Zr₂Co₃Ni [R3̄m]
functional: r2SCAN
unsigned quadrupole coupling constant (QCC) of Co: 19.0 MHz
highest NQR transition frequency for Co: 3.82 MHz
Ni-site V_zz: -4.05 ×10²¹ V/m²
Ni quadrupolar asymmetry parameter η_Q: 0.00
unsigned quadrupole coupling constant (QCC) of Ni: 15.9 MHz
highest NQR transition frequency for Ni: 7.94 MHz

Ta₂NbRh [P4/mmm]
functional: r2SCAN
unsigned quadrupole coupling constant (QCC) of Nb: 72.7 MHz
highest NQR transition frequency for Nb: 12.1 MHz
Rh-site V_zz: -10.3 ×10²¹ V/m²
Rh quadrupolar asymmetry parameter η_Q: 0.00